Simulation summary

PbFeO(BO3) (Pnma, No. 62) by r2SCAN+D3 (remark: in its own antiferromagnetic order) => total magnetic moment per atom 0.00 μB per atom